Task: estimate the transition-state theory with Eckart tunneling on ωB97M-V//ωB97X-D3(BJ) result for the gas-phase ligand exchange SiH3N(CH3)2 + Si(CH3)3(N(CH3)2) → SiH2(N(CH3)2)2 + SiH(CH3)3 (remark: not checked against measurements; part of the path wasn't followed, so the barrier may be higher).
Answer: common logarithm of the limiting high-pressure reaction probability per collision at 100 °C -22.7, common logarithm of the limiting high-pressure reaction probability per collision at 200 °C -19.6, common logarithm of the limiting high-pressure reaction probability per collision at 300 °C -17.6 and common logarithm of the limiting high-pressure reaction probability per collision at 400 °C -16.1

Q: What does transition-state theory with Eckart tunneling on ωB97M-V//ωB97X-D3(BJ) give for the gas-phase abstraction Pt(MeCp)(CH3)3 + CF3 → Pt(cyclo[C(CH2)CHCHCHCH])(CH3)3 + CHF3 (remark: not checked against measurements)?
A: The common logarithm of the limiting high-pressure reaction probability per collision at 100 °C is -8.0, the common logarithm of the limiting high-pressure reaction probability per collision at 200 °C is -7.5, the common logarithm of the limiting high-pressure reaction probability per collision at 300 °C is -7.1 and the common logarithm of the limiting high-pressure reaction probability per collision at 400 °C is -6.8.

Task: estimate the transition-state theory with Eckart tunneling on ωB97M-V//ωB97X-D3(BJ) result for the gas-phase proton-transfer reaction W(CH3O)Cl4 + CH3OH → W(CH3O)2Cl3 + HCl (remark: this method missed its lab check on rates; overstated, as the saddle lies below the reactants; strong spin-orbit coupling is left out).
Answer: common logarithm of the limiting high-pressure reaction probability per collision at 100 °C -3.1, common logarithm of the limiting high-pressure reaction probability per collision at 200 °C -3.6, common logarithm of the limiting high-pressure reaction probability per collision at 300 °C -4.0 and common logarithm of the limiting high-pressure reaction probability per collision at 400 °C -4.2

Q: What does transition-state theory with Eckart tunneling on ωB97M-V//ωB97X-D3(BJ) give for the gas-phase ligand exchange Ni(acac)2 + SiH3N(CH3)2 → Ni(N(CH3)2)(acac) + SiH3OC(CH3)(CHC(CH3)(O)) (acac: acetylacetonate) (remark: not checked against measurements; a ground state's spin is unsure; a far lower saddle may exist)?
A: The common logarithm of the limiting high-pressure reaction probability per collision at 100 °C is -16.7, the common logarithm of the limiting high-pressure reaction probability per collision at 200 °C is -13.3, the common logarithm of the limiting high-pressure reaction probability per collision at 300 °C is -12.0 and the common logarithm of the limiting high-pressure reaction probability per collision at 400 °C is -11.4.

Task: estimate the transition-state theory with Eckart tunneling on ωB97M-V//ωB97X-D3(BJ) result for the gas-phase protolysis SiClI3 + HI → SiI4 + HCl (remark: this method missed its lab check on rates).
Answer: common logarithm of the limiting high-pressure reaction probability per collision at 100 °C -29.6, common logarithm of the limiting high-pressure reaction probability per collision at 200 °C -24.2, common logarithm of the limiting high-pressure reaction probability per collision at 300 °C -20.7 and common logarithm of the limiting high-pressure reaction probability per collision at 400 °C -18.2

Q: What does transition-state theory with Eckart tunneling on ωB97M-V//ωB97X-D3(BJ) give for the gas-phase ligand substitution of IrCl3 with SiH3N(CH3)2, giving Ir(N(CH3)2)Cl2 and releasing SiH3Cl (remark: not checked against measurements; needs a change of spin, so may be far slower; overstated, as the saddle lies below the reactants; strong spin-orbit coupling is left out)?
A: The log_10 P_rxn per collision (triplet PES, T = 100 °C, high-pressure limit) is 0.0, the log_10 P_rxn per collision (triplet PES, T = 200 °C, high-pressure limit) is 0.0, the log_10 P_rxn per collision (triplet PES, T = 300 °C, high-pressure limit) is -0.3 and the log_10 P_rxn per collision (triplet PES, T = 400 °C, high-pressure limit) is -1.1.

Q: What does transition-state theory with Eckart tunneling on ωB97M-V//ωB97X-D3(BJ) give for the gas-phase ligand exchange CoCp2 + Al(CH3)3 → Co(CH3)Cp + Al(CH3)2Cp (remark: not checked against measurements; in ωB97M-V at 300 °C it's limited by the products' separation, so only an upper bound; needs a change of spin, so may be far slower; another path, which needs no crossing of spins, may set the rate)?
A: The log10 of the reaction efficiency per collision at 100 °C in the high-pressure limit, quartet path is -11.6, the log10 of the reaction efficiency per collision at 200 °C in the high-pressure limit, quartet path is -8.7, the log10 of the reaction efficiency per collision at 300 °C in the high-pressure limit, quartet path is -7.2 and the log10 of the reaction efficiency per collision at 400 °C in the high-pressure limit, quartet path is -6.6.

Task: estimate the transition-state theory with Eckart tunneling on ωB97M-V//ωB97X-D3(BJ) result for the gas-phase oxidative addition Cu(hfac) + H2O → CuH(hfac)(OH) (hfac: hexafluoroacetylacetonate) (remark: this method missed its lab check on rates; in ωB97M-V at 300 °C it's limited by the product's own Gibbs energy, so only an upper bound; a species has a lower, rearranged form; may be far slower at low pressure).
Answer: common logarithm of the limiting high-pressure reaction probability per collision at 100 °C -22.1, common logarithm of the limiting high-pressure reaction probability per collision at 200 °C -18.4, common logarithm of the limiting high-pressure reaction probability per collision at 300 °C -15.9 and common logarithm of the limiting high-pressure reaction probability per collision at 400 °C -14.1